HSE06 gives VGaF6 (R-3) (+0.75% biaxial strain in the (0001) plane) a net spin moment of 0.2 Bohr magnetons per atom.